| compound | symmetry | case | method | remark | result |
|---|---|---|---|---|---|
| GaN | - | arsenic atom occupying a nitrogen lattice site complexed with a manganese atom occupying a gallium lattice site, charge -1, spin 5/2, about C3v symmetry, nucleus: Ga with 3 N at 1.94 to 1.95 Å and 1 As at 2.25 Å, 3.84 Å from the atom with the most spin, mean of 3 alike | HSE06 hybrid DFT | the isotropic part lacks core polarization | isotropic hyperfine parameter a(⁶⁹Ga) 9.66 MHz; ⁶⁹Ga anisotropic hyperfine parameter b (A∥ = a + 2b) 0.75 MHz |
| OH-terminated amorphous InGaZnO₄ (6.9 OH nm⁻²) | - | C atom (in a molecule with no bond to the surface; bonded to O and Mo; one of 6 alike) of intact adsorbed Mo(CO)6, coverage 0.86 per nm² | r2SCAN on r2SCAN+rVV10 geometries | one small patch, and a learned potential made the glass; the surface is metastable, as it has a lower form | net Bader charge of the carbon atom in the ground state 0.89 e; C Bader charge (core-hole state, incl. hole charge) 0.37 e; adsorbate Bader electron gain in the core-hole state (overstates charge transfer) 0.06; full span of initial-state C 1s XPS shifts within the set of like atoms (highest − lowest) 0.13 eV |
| one C atom on unsupported pristine monolayer MoS₂ in the 1H phase | - | - | HSE06-D3(BJ) on r2SCAN+rVV10 geometries | barely checked against measurements; a lower state that displaces an atom of the sheet isn't counted | E(host) + E(free atom) − E(host + atom) at the lowest-energy site 3.00 eV |
| aqueous species Ga(C₂H₈N₂)₃³⁺ | - | octahedral, singlet, ligand bound by 6 amine N; ligand, in any protonation state: ethylenediamine | ωB97M-V/SMD//B3LYP-D4 with 12 explicit outer waters | - | total IAO charge on the outer water molecules 0.32 e |
| O₂* → 2 O* on Rh(211) with 1.7 nm⁻² of preadsorbed hexafluoroacetylacetonate | - | 1.78 nm² cell, hfac: hexafluoroacetylacetonate | harmonic transition-state theory on RPBE//rev-vdW-DF2 | the layer has a lower arrangement that the search missed; the search may have missed a lower arrangement of the layer | log10(k1/s⁻¹), forward step, T = 200 °C 10.8; log10(k1/s⁻¹), forward step, T = 300 °C 11.2; log10(k1/s⁻¹), forward step, T = 400 °C 11.5; log10 of the reverse rate coefficient in s⁻¹ per surface site at 300 °C, for unit coverages of the reacting species -12.2 |
| O vacancy near the o-HfO₂(100)/a-SiO₂ interface | - | 4.5 Å into the orthorhombic HfO2 from interface 1, at a site bonded to 3 Hf | HISS | one site in one model; a metastable level in HSE06; the same calculation in HSE06 missed its lab check | (0/-1) charge transition level above the VBM of orthorhombic HfO₂ 6.27 eV; (-1/-2) charge transition level above the VBM of orthorhombic HfO₂ 5.96 eV |
| amorphous In-Ga oxide (In:Ga = 2:1) | - | O atom (neighbours In at 2.14 Å (which has 5 O), In at 2.20 Å (5 O), In at 2.25 Å (4 O), In at 2.40 Å (6 O); 2.35 Å from the defect) at an O vacancy holding one H (charge -1; as H on metal; the missing O was bonded to 2 In and 1 Ga; nearest metals Ga at 1.5 Å, In at 2.0 Å, In at 2.6 Å, In at 3.2 Å and Ga at 3.2 Å) | LAK on r2SCAN geometries | such values missed their lab check; a learned potential made the glass; it may ionize in a larger cell; metals trap two of the electrons, and in HSE06 such forms are almost never as stable as charge +1 | ¹⁷O quadrupolar coupling constant C_Q -2.30 MHz; EFG tensor asymmetry 0.85 |
| sinoite (N₂OSi₂) | - | boron atom occupying a silicon lattice site complexed with a phosphorus atom occupying a silicon lattice site, charge 0, C1 symmetry, local vibrational mode: the 2nd highest of 2, mostly of atoms other than the defect's P and B, in a phonon gap | HSE06 at r2SCAN's lattice | its lab check passed, but had no case like this | harmonic wavenumber 876 1/cm |
| clean Mo(110) surface | - | band of the C-C stretch of CH2 bonded to C and Ru (mixed with the C-C stretch of CH3 bonded to C; one mode per cell) at the reacting site after the step Ru(dmbd)(CO)3 → Ru(dmbd)(CO)2* + CO* (dmbd = 2,3-dimethylbutadiene), 1.1 nm² cell | DFT (PBEsol) | the product may have lower forms | average bond length for the stretching mode 1.433 Å |
| ordered Hf₀.₅Zr₀.₅O₂ | Pc | titanium atom occupying a hafnium lattice site, net spin 1 μB at charge +1 and 0 μB at charge 0 | HSE06 hybrid DFT | the same atoms are lower as another defect; such energies were too low in their lab check | vertical emission energy for radiative capture of an electron by the defect in charge state +1 3.56 eV |
| GaSb | F-43m | interstitial Be at the Ga core of the 90° Shockley partial, Burgers vector 1/6⟨112⟩, line along ⟨110⟩, glide plane (111), core structure: glide set, with the double-period reconstruction, one defect per 17.3 Å of line | HSE06 on r2SCAN geometries | not checked against measurements; an electronic state is unsure | most stable charge state at the dislocation core with the Fermi level at mid-gap 0.00 e; most stable charge state in the bulk with the Fermi level at mid-gap 0.00 e; ε(+2/0) − E_VBM,bulk at the core 0.30 eV |
| theta-NTa | P6̄m2 | zirconium atom occupying a tantalum lattice site complexed with a vacant tantalum site, in the lowest form on its migration path | DFT (PBEsol) | not checked against measurements | m_loc (solute) 0.0 μB; defect-induced change in total magnetic moment 0.0 μB |